Simulation summary

formula & symmetry & case & method & DOS within ~0.2 eV of EF [states/eV per atom] \\
\hline
Zr3W2 & I4/mmm & uniaxial strain ε = +0.8% along [001] & BLYP & 1.469 \\
BaSrNi2Sn2 & Cm & - & PBEsol & 0.554 \\